DFT results

| crystal | space group | case | theory | remark | result |
|---|---|---|---|---|---|
| OH-terminated amorphous HfO2 (6.7 OH nm⁻²) | - | reaction O-H* + Ru(EtCp)2 → O-Ru(EtCp)* + EtCpH (Ru(EtCp)2 = bis(ethylcyclopentadienyl)ruthenium) at a full inhibitor layer of aniline (bound by aniline + OH* → C6H6N* + H2O; 4.2 per nm²), supercell area 1.19 nm², p_gas = 10 Pa | transition-state theory on optB88-vdW//r2SCAN+rVV10 | not checked against measurements; from a constrained structure, not a true saddle; one patch of a glass that a learned potential made; with estimated vibrations | Arrhenius activation energy of the surface reaction starting from the adsorbed state at 250 °C 5.27 eV; lg(k/s⁻¹) for the reaction starting from the adsorbed state, 250 °C -38.3; log10 of the probability of reaction per gas-surface collision at 250 °C -47.9 |
| an adatom of Li on free-standing monolayer 2H-WSe2 | - | - | hybrid DFT (HSE06) | such sites, shapes and spins missed their lab check | total spin magnetization for charge state +1 0.0 μ_B; d(Li–Se) to the nearest neighbour at q = +1 2.50 Å; height of the Li atom above the outermost atomic plane (q = +1) 1.57 Å; Li Bader charge, charge state +1 0.90 e; total spin magnetization for charge state 0 1 μ_B; d(Li–Se) to the nearest neighbour at q = 0 2.45 Å |
| TiN(111) with 1 ML O on the next N sites, H on 1/3 of the O, and adsorbed RuO4 | - | molecularly adsorbed at 1.08 per nm² | r2SCAN+rVV10 | not checked against measurements; partly dissociated, with a bond stretched by over 18%; an idealized termination; a bond of the surface opens | energy of adsorption, negative when adsorption is favorable -4.02 eV |
| fluorinated rutile SnO2(110), with 9.3 F per nm² | - | ligand transfer F* + AlCl(CH3)2 → CH3* + AlFCl(CH3), which hands CH3 to a top Sn atom (originally bonded to 5 O and 1 F), 1.29 nm² cell | RPBE//r2SCAN+rVV10 | r2SCAN+rVV10 missed its lab check on barriers; a barrierless path may exist; a higher saddle may lie on the way; a lower path may exist; much of the barrier may be the way back from a partly reacted state; other bonds change too; sensitive to the slab's thickness; the path was followed in a higher electronic state | TS energy relative to separated reactants 0.66 eV; energy barrier of the back reaction from the adsorbed products 1.64 eV |
| the reaction CH3OH* → CH3O* + H* on Mo(110) precovered with 1.7 PhEt per nm² | - | 1.75 nm² cell, PhEt: ethylbenzene | RPBE//rev-vdW-DF2 | the search may have missed a lower arrangement of the layer; any barrier to entering the layer is left out | transition-state energy referenced to the vapor-phase reactant 0.48 eV |
| isolated Zr⁰–Rh⁰ atom pair | - | lowest-lying state found, central collision (b = 0), energy in the centre-of-mass frame | scalar-relativistic MP2 | not checked against measurements; far from CCSD(T), as second order isn't enough | distance of closest approach r0 at E = 1 eV 1.579 Å; distance of closest approach r0 at E = 3 eV 1.546 Å; distance of closest approach r0 at E = 10 eV 1.460 Å; distance of closest approach r0 at E = 30 eV 1.320 Å |
| copper (Cu) | Fm-3m, No. 225 | pair of substitutional In and Pd atoms on the Cu sublattice, supercell of 108 sites, pair distance 4.41 Å, ideal sites 4.37 Å apart, 2 shared host neighbours | DFT (r2SCAN) | - | V_rel(pair) − ΣV_rel(isolated defects) 0.1 Å3; maximum displacement d_max of the host atoms 0.09 Å; QTAIM atomic charge q(In) 0.43 e; nearest In–Cu separation 2.60 Å; displacement of In from the ideal lattice site 0.01 Å; QTAIM atomic charge q(Pd) -0.41 e |
| scission of surface-bound Ru(CH2CHCH2)2 into surface-bound Ru(CH2CHCH2) and CH2CHCH2 on Ru(0001) | - | - | harmonic transition-state theory on r2SCAN+rVV10//rev-vdW-DF2 | the same calculation in rev-vdW-DF2 missed its lab check on barriers; the barrier may be far too high, as the path may not begin at the reactant's lowest pose | log10 of the forward rate constant in s⁻¹ at 200 °C 5.5; log10 of the forward rate constant in s⁻¹ at 300 °C 6.9; log10 of the forward rate constant in s⁻¹ at 400 °C 7.8; log10 of the reverse reaction rate per site in s⁻¹ at unit coverages and 300 °C 5.3 |
| wurtzite InN | P63mc | - | DFT (PBEsol) | the host's gap nearly or wholly closes in this functional | longitudinal force constant ΦL(In–N) for the 4 N atoms nearest to In 6.8 eV/Å² |
| InGaZnO4 (amorphous, low density, 5.24 g/cm³) | - | O atom (neighbours Ga at 1.87 Å (which has 4 O), Zn at 2.08 Å (4 O), Zn at 2.13 Å (4 O), In at 2.19 Å (6 O)), defect-free, melt-quenched sample 2 | LAK ΔSCF on r2SCAN geometries | not checked against measurements; a learned potential made the glass | EB(O 1s) − ⟨EB(O 1s, defect-free film)⟩ 0.23 eV |
| H(O) substitutional point defect at the 180° domain wall with (010) wall plane in FE orthorhombic Pca2_1 HfO2 | - | no sign change of the tetragonal X2⁻ mode, polar layers in register, net charge +1, defect at fractional position (0.25, 0.25, 0.25) of the nonpolar parent, O site with CN = 4, wall area 53 Å² per defect, wall migration by the shift-inside path (O stays in its cation tetrahedron) | LDA on r2SCAN+rVV10 geometries | not checked against measurements; uncorrected for its images' field, which can attract the wall | barrier to the wall stepping through the defect in the more favourable direction 0.066 eV; barrier to the wall stepping through the defect in the less favorable direction 0.428 eV; overall activation energy for the domain wall to cross the defect, easier direction 0.630 eV; overall migration barrier of the domain wall past the defect in the harder direction 0.631 eV |
| silicon (Si) | - | Mn(Si), charge -2, spin 5/2, about Td symmetry, nucleus: Mn with 4 Si at 2.43 to 2.44 Å, part of the defect and with the most spin | DD-PBE0 on HSE06 geometries | - | Voronoi spin population of the atom 4.299 electrons |